Calculated properties

We ran DFT (r2SCAN) on the (10-10) surface of HfPtAl (space group No. 189) (12.3 Å film) and found that its density of states within about 0.2 eV of the Fermi level is 0.470 states/eV per atom.
We ran r²SCAN+SOC on the (100) surface of Ca2Pd2Bi (space group No. 15) (4.9 Å film) (remark: doubtful) and found that its density of states within about 0.2 eV of the Fermi level is 0.560 states/eV per atom.
When Ta8Au (space group I4/mmm) is calculated with DFT (r2SCAN), the density of states within about 0.2 eV of the Fermi level is 0.707 states/eV per atom.
We ran hybrid DFT (HSE06) on the (100) surface of Fe4Pt2Pd2Ni (space group No. 12) (10.7 Å film) and found that its density of states within about 0.2 eV of the Fermi level is 0.352 states/eV per atom, its spin polarisation near the Fermi level is -45.81 % and its largest spin moment on one atom is 3.570 μB.